Simulation summary

At the rev-vdW-DF2 level, the band of the Si-N stretch of N bonded to two C, Hf and Si (mixed with the skeletal bend at N bonded to two C, Hf and Si; one mode per cell) at the reacting site after the step Hf(NEtMe)4 → Hf(NEtMe)3* + NEtMe* on adsorbate-free Si(100) with tilted dimers in a p(2×2) arrangement (simulation cell of 1.2 nm²) (remark: the product may have lower forms) shows a harmonic vibrational frequency of 600 cm-1.
According to DFT-PBEsol, the band of the Si-O stretch of O bonded to Hf and Si (mixed with the Hf-O stretch of O bonded to Hf and Si; one mode per cell) at the reacting site before the step Hf-O-H* + SiH3(NiPr2) → Hf-O-SiH3* + HNiPr2 (earlier: HfCl4 binds at O-H and loses Cl as HCl, then H2O replaces the grafted group's Cl with OH, releasing HCl (three times)) on α-cristobalite SiO2(101) with 4.9 single silanols per nm² (1.6 nm² cell) (remark: such values missed their lab check in r2SCAN+rVV10) has a harmonic vibrational frequency of 1036 cm-1.